Computed values

At the PBEsol ΔSCF on r2SCAN+rVV10 geometries level, a C atom (bonded to 2 H, O and C) of intact adsorbed SiMe3(OEt) on amorphous Al2O3 with 7.2 OH per nm² (coverage 0.90 per nm²) (remark: its lab check passed, but had no case like this; one small patch, and a learned potential made the glass; the surface is metastable, as it has a lower form) shows a C 1s binding energy (referenced to the vacuum level of the adsorbate-free surface, calibrated to one measured line) of 292.22 eV.